Within rev-vdW-DF2//r2SCAN+rVV10, the ligand transfer F* + TiCl4 → Cl* + TiFCl3, which hands Cl to a top Hf atom (originally bonded to 5 F and 3 O) on HfO₂(1̄11) (monoclinic, fluorinated surface, 18.3 F/nm²) (1.31 nm² slab cell) (remark: r2SCAN+rVV10 missed its lab check on barriers; a higher saddle may lie on the way; the ligand ends on another atom; the saddle may be that of another motion; the starting site has a lower form; the surface is metastable, as it has a lower form) is found to have an overall barrier (largest rise from any state to a later one, desorption included) of 0.43 eV.
cyclo[CCH2CH2CHCHCH2CH2CH] adsorbed on Ir(111) precovered with 3.9 C per nm² (slab cell with a surface area of 1.03 nm²) was studied in rev-vdW-DF2 (remark: the layer rearranges into a higher form than its reference, and a lower one may exist; the search may have missed a lower arrangement of the layer), where its shortest bond from adsorbate C to surface Ir equals 2.06 Å and its longest C-C bond length within the adsorbate equals 1.55 Å.
dissociative electron ionisation of an isolated SiF₂(NH₃) molecule giving neutral SiF(NH₃), F⁺ and 2 outgoing electrons was studied in r2SCAN-D4//ωB97X-D3(BJ) (remark: not checked against measurements), where its thermochemical threshold energy at 0 K equals 23.89 eV.
amorphous quaternary In-Ga-Zn-O oxide, In:Ga:Zn = 3:1:1 by atom count was studied in hybrid DFT (HSE06) (remark: a learned potential made the glass), where its share of the lowest empty state on In equals 34 %, its share of the lowest empty state on Ga equals 6 %, its share of the lowest empty state on Zn equals 8 % and its share of the lowest empty state on O equals 52 %.
Within transition-state theory on PBEsol with r2SCAN+rVV10's prefactor, a single Ru adatom on the Mo(110) surface alloy with 25 at.% W in the outermost layer (remark: not checked against measurements; the added element's arrangement is assumed) is found to have a rate per path of hopping in the easiest direction (25 °C) of 0.0020 s⁻¹, a rate per path of hopping in the easiest direction (100 °C) of 2.1 s⁻¹, a rate per path of hopping in the easiest direction (250 °C) of 5800 s⁻¹ and a rate per path of hopping in the easiest direction (400 °C) of 470000 s⁻¹.
Within r2SCAN molecular dynamics, one impact of a neutral 48 eV Ar atom on graphite(0001) surface (θ = 0° from the surface normal, impact parameters b_1 = 0.70 Å and b_2 = 0.72 Å (both top-layer C), T_slab = 0 K, depth = 0 at the topmost host atom, negative above) (remark: one trajectory, not a mean) is found to have a kinetic energy of the projectile (at 34.9 fs) of 2.41 eV, a kinetic energy of the projectile (at 70.6 fs) of 0.33 eV, a kinetic energy of the projectile (at 102.9 fs) of 8.11 eV, a kinetic energy of the projectile (at 113.1 fs) of 8.86 eV, a kinetic energy of the projectile (at 122.9 fs) of 8.95 eV and a kinetic energy of the projectile (at 141.9 fs) of 8.92 eV.
Within hybrid DFT (HSE06), Te-site C in α-bismuth(III) telluride (Wyckoff position 6c, coordinated by 3 Bi and 2 Te at 3.36 Å on average) (remark: this charge state isn't settled) is found to have a distance from the C atom to its nearest neighbour, Te (charge +4) of 1.99 Å, a displacement of the C atom from the lattice site (charge +4) of 4.56 Å, a distance from the C atom to its nearest neighbour, Te (charge +1) of 2.13 Å, a displacement of the C atom from the lattice site (charge +1) of 1.20 Å, a distance from the C atom to its nearest neighbour, Bi (charge -1) of 2.32 Å and a displacement of the C atom from the lattice site (charge -1) of 0.94 Å.
adsorbed BHOC(CH₃)(CHC(CH₃)(O)) on Ni(111) was studied in rev-vdW-DF2, where its shortest bond from adsorbate B to surface Ni equals 1.98 Å, its shortest bond from adsorbate H to surface Ni equals 1.64 Å, its shortest bond from adsorbate C to surface Ni equals 2.00 Å, its shortest bond from adsorbate O to surface Ni equals 1.98 Å, its B-H bond length within the adsorbate equals 1.33 Å and its B-O bond length within the adsorbate equals 1.38 Å.
the gas-phase reaction Zn(OtBu)2 + HF → ZnF(OtBu) + tBuOH was studied in transition-state theory on PBE0-D3(BJ) (remark: not checked against measurements; the saddle lies below the separated products; the reactants first form a complex; the barrier from the reactants' complex may be much higher; at the collision or kT/h limit), where its log10 of the rate per molecule in s⁻¹ under 100 Pa of the co-reactant (300 °C) equals 6.9.
the elementary step CH₃C(CH)CH₃* + * → CH₃C(C)CH₃* + H* on W(110) was studied in optB88-vdW//rev-vdW-DF2 (remark: not checked against measurements), where its reaction energy (each species adsorbed separately) equals -0.52 eV.
The reaction Ru(acac)2(CO)2 → Ru(acac)2(CO)* + CO (Ru(acac)2(CO)2 = bis(acetylacetonato)dicarbonylruthenium) at a full inhibitor layer of bis(dimethylamino)dimethylsilane (bound by SiMe2(NMe2)2 + H* → SiC4H12N* + C2H7N; 2.1 per nm²) on amorphous SiO₂ with 4.1 OH/nm² (in-plane cell area 1.45 nm²) was studied in r2SCAN+rVV10 (remark: not checked against measurements; one patch of a glass that a learned potential made; the slab has a lower form), where its transition-state energy (relative to the separated reactants) equals 1.60 eV, its activation barrier (from the adsorbed state) equals 2.40 eV, its shift of the transition-state energy by the inhibitor (inhibited less uninhibited surface, each at its best site) equals 0.79 eV, its reaction energy (from the separated reactants to the adsorbed products) equals 1.35 eV and its reaction energy (from the separated reactants to the separated products) equals 1.32 eV.
Zr-site P in HfZrO₄ (hafnium zirconate) (space group P1̄, #2) (chemically ordered alloy, growth conditions giving the lowest formation energy, Δμ(P) = 0 eV, Δμ(Zr) = -4.17 eV with respect to elemental P and Zr) was studied in r2SCAN with HSE06 band edges (remark: not checked against measurements), where its formation energy with Fermi level at valence band top (charge +1) equals -0.21 eV, its formation energy with Fermi level at valence band top (charge 0) equals 3.24 eV, its formation energy with Fermi level at valence band top (charge -1) equals 5.97 eV and its formation energy with Fermi level in mid gap equals 2.47 eV.
Within PBE0-D3(BJ), the gas-phase reaction cyclo[C(CH(CH3)2)CH2CH2CH(CH3)CH2CH] → cyclo[C(CH(CH3)2)CHCH2CH(CH3)CHCH] + H2 is found to have a magnitude of the transition state's imaginary frequency of 1011 cm-1, a shortest C-H distance in the transition state (breaking bond) of 1.635 Å, a longest C-H distance in the transition state (breaking bond) of 1.645 Å and a H-H distance in the transition state (forming bond) of 0.903 Å.
Within RPBE//rev-vdW-DF2, SiFI(ads) → SiF(ads) + I(ads) on Si-terminated TaSi₂(101̄2) is found to have an activation barrier from the adsorbed reactant of 0.15 eV.
Within DFT-PBEsol, polar orthorhombic (Pca21) HfO2 with Al on 12.5% of the cation sites and F on 6.25% of the anion sites (stress-free, one quasi-random Hf28Al4O60F4 cell, lowest unconstrained path found for polarization reversal in 32 formula units) (remark: not checked against measurements; a more distorted form of the stress-free polar phase is lower) is found to have a switching barrier of 33.5 meV per formula unit.
Within a collision-limit estimate on PBE0-D3(BJ), the gas-phase reaction Mn(allyl)2 → Mn(allyl) + allyl (remark: not checked against measurements; a ground state's spin is unsure) is found to have a log10 of an upper bound on the high-pressure rate constant in s⁻¹ (200 °C) of -2.6, a log10 of an upper bound on the high-pressure rate constant in s⁻¹ (300 °C) of 1.4 and a log10 of an upper bound on the high-pressure rate constant in s⁻¹ (400 °C) of 4.1.
Within LAK on r2SCAN geometries, an In atom (bonded to 5 O and 1 H; to 6 O without the defect; 1.96 Å from the defect) at an O vacancy holding two H (charge +2; as one H on metal and a hydroxyl; the missing O was bonded to 2 In and 1 Zn; nearest metals In at 2.1 Å, Zn at 2.1 Å, In at 2.2 Å, Ga at 2.9 Å and Zn at 3.4 Å) in amorphous InGaZnO4 (cooled at 3 K/ps) (remark: such values missed their lab check, which had only other elements; a learned potential made the glass; the sign means little, as η is near 1) is found to have a quadrupole coupling C_Q of ¹¹⁵In of 176 MHz.
Within ωB97X-D3(BJ), the gas-phase reaction CH3CH2OH + SiH(OSiH3)3 → H2 + Si(OSiH3)3(OCH2CH3) (second reactant: a molecular model of a hydride; surface modeled: silica) is found to have a H-O distance (reacting bond in the first reactant) of 0.96 Å, a H-O Mayer bond order (reacting bond in the first reactant) of 0.98, a Si-H distance (reacting bond in the second reactant) of 1.47 Å, a Si-H Mayer bond order (reacting bond in the second reactant) of 0.97 and a Hirshfeld charge on the Si at the reaction site in the second reactant of 0.56 e.
tetragonal (P42/nmc) ZrO2 with Be on 9.38% of the cation sites and compensating vacancies on 4.69% of the O sites (stress-free, one quasi-random Zr29Be3O61 cell) was studied in DFT-PBEsol (remark: the same calculation in r2SCAN+rVV10 missed its lab check; the tetragonal cell is distorted, and is tetragonal only on average), where its mean static permittivity (at fixed strain) equals 27.1, its lowest principal static permittivity (at fixed strain) equals 26.0, its middle principal static permittivity (at fixed strain) equals 27.0 and its highest principal static permittivity (at fixed strain) equals 28.2.
Si migration by the vacancy mechanism in TaC (space group Fm-3m) (on Ta's site, paired with a vacancy of Ta) was studied in RPBE on r2SCAN geometries (remark: not checked against measurements; a saddle isn't fully relaxed; activation energies built on it missed their lab check), where its migration barrier (in all three dimensions) equals 4.20 eV and its top of the highest hop in which the guest moves (above the lowest guest-vacancy pair) equals 1.34 eV.
the gas-phase dissociation AlH2(hmds) → AlH2 + hmds (hmds: bis(trimethylsilyl)amido) was studied in PBE0-D3(BJ)//ωB97X-D3(BJ) (remark: not checked against measurements), where its bond dissociation energy at 0 K equals 4.58 eV.
the gas-phase ion-pair formation e⁻ + GaCl2(OSiMe3) → GaCl(OSiMe3)⁺ (rearranged) + Cl⁻ + e⁻ was studied in ωB97M-V//ωB97X-D3(BJ) (remark: not checked against measurements), where its thermochemical threshold energy at 0 K equals 6.62 eV.
Within CCSD(T)//ωB97X-D3(BJ), gaseous HfCl(OMe) (name: chloro(methoxo)hafnium) (remark: not checked against measurements) is found to have an anion vertical detachment energy of 0.80 eV.
The reaction O-H* + MoO2Cl2 → O-MoOCl2(OH)* on hydroxylated m-ZrO₂(1̄11) with 4.5 bridging OH/nm² (in-plane cell area 1.33 nm²) was studied in ωB97M-V//r2SCAN+rVV10 (remark: r2SCAN+rVV10 missed its lab check on barriers), where its transition-state energy (relative to the separated reactants) equals -1.23 eV.
One Ar atom in a-SiN:H with 20 at.% H (Si₄₄N₆₂H₂₆ model) (solute at rest in its lowest-energy site in one amorphous cell, centred 3.26 Å from the nearest atom of the solute-free host, minimum solute–host separation r(Ar–H) = 3.26 Å) was studied in r2SCAN+rVV10 (remark: the glass is a bond-switching model), where its harmonic wavenumber of the guest with the glass held still (highest mode) equals 50 cm-1 and its harmonic wavenumber of the guest with the glass held still (2nd highest mode) equals 30 cm-1.
Tetrakis(dimethylamido)hafnium adsorbed on a full inhibitor layer of ethanol (bound by EtOH + OH* → C2H5O* + H2O; 5.4 per nm²), less one molecule per cell, on amorphous Al₂O₃ with 7.2 OH/nm² (in-plane cell area 1.11 nm²) was studied in ωB97M-V//r2SCAN+rVV10 (remark: not checked against measurements; one patch of a glass that a learned potential made; the slab has a lower form), where its molecular adsorption energy (negative if bound) equals -0.99 eV.
Interstitial C in AlN (aluminium nitride) (charge +3, spin 1/2, about C3v symmetry, nucleus: Al with 4 N at 1.81 to 1.94 Å and 1 C at 2.24 Å, 2.24 Å from the atom with the most spin, mean of 3 alike) was studied in DD-PBE0 on HSE06 geometries (remark: this charge is never the stable one; a lower, rearranged state exists), where its net spin on the atom (in its Voronoi cell) equals 0.006 electrons.
gaseous As(OEt) (name: ethoxoarsenic) was studied in binary-encounter-Bethe (BEB) theory on Hartree-Fock orbitals with an ωB97M-V threshold (remark: not checked against measurements), where its total electron-impact ionization cross section at 10 eV equals 0.331 Å², its total electron-impact ionization cross section at 12 eV equals 0.800 Å², its total electron-impact ionization cross section at 15 eV equals 1.80 Å², its total electron-impact ionization cross section at 20 eV equals 3.99 Å², its total electron-impact ionization cross section at 30 eV equals 7.25 Å² and its total electron-impact ionization cross section at 50 eV equals 9.91 Å².
Within DFT (r2SCAN), an O atom (bonded to 1 In, 1 Ga and 2 Zn; to 1 In, 1 Ga and 1 Zn without the defect; 2.80 Å from the defect) at an O vacancy holding two H (charge 0; as two H on metals; the missing O was bonded to 2 In and 2 Ga; nearest metals Ga at 1.7 Å, Ga at 2.2 Å, In at 2.4 Å, In at 2.4 Å and Zn at 3.6 Å) in amorphous In-Ga-Zn oxide (In:Ga:Zn = 4:2:3) (remark: not checked against measurements; a learned potential made the glass; with the core hole its sign may differ) is found to have an initial-state O 1s binding-energy shift (relative to its element's mean in the defect-free film) of -0.16 eV and an initial-state O 1s binding-energy shift (relative to the same atom without the defect) of 0.13 eV.
S bound to the N vacancy in TiN (titanium mononitride) (space group Fm3̄m, #225) (S neighboring 6 Ti, incl. N vacancy formation, μ_S from H₂S with H₂ as product, μ_N from pure N) was studied in PBEsol on rescaled r2SCAN geometries (remark: not checked against measurements), where its solution energy (without zero-point energy) equals 3.46 eV and its solution energy (with zero-point energy from r2SCAN) equals 3.41 eV.
the gas-phase dissociation AlCl3(AsH3)⁺ (in loosely held pieces) → AlCl3 + AsH3⁺ was studied in ωB97M-V//ωB97X-D3(BJ) (remark: not checked against measurements; DFT may falsely share the charge between the ion's pieces), where its dissociation energy at 0 K equals 0.59 eV.
Within DFT (r2SCAN), a Ga atom (bonded to 4 O; 3.77 Å from the defect) at an O vacancy (charge +2; the missing O was bonded to 1 In and 3 Zn; nearest metals Zn at 2.0 Å, Zn at 2.0 Å, Zn at 2.3 Å, In at 2.4 Å and In at 3.3 Å) in amorphous In-Ga-Zn oxide (In:Ga:Zn = 1:1:2) (remark: such values missed their lab check; a learned potential made the glass; includes a lasting rearrangement of the glass) is found to have a quadrupole coupling C_Q of ⁷¹Ga of -3.0 MHz and a field-gradient asymmetry η of 0.51.